Calculated properties

crystal; space group; case; functional; remark; result
LaO₆SbZr; P312; (112̄0) facet, film thickness 5.4 Å; PBEsol; -; electron affinity χ 4.0 eV
Co₄Ge₃Mn₄SnTi₄; P4̄3m; -; HSEsol; doubtful: it includes the strain energy of another functional's geometry; ΔE_mix vs. F4̄3m TiMnCoGe and F4̄3m TiMnCoSn 17.49 meV atom⁻¹
calcium hexafluorotitanate; Fm3̄m; -; HSE06; -; "calculated maximum gap around the Fermi energy 6.990 eV; calculated energy gap between occupied and unoccupied states 6.990 eV"
HgSeTe₄Zn₄; R3m; (112̄0) facet, film thickness 8.6 Å; HSE06; -; calculated Eg 2.2 eV